Simulation summary

orthorhombic CsLu₇S₁₁ (#64)
functional: r2SCAN+rVV10
energy of formation: -2.31 eV/atom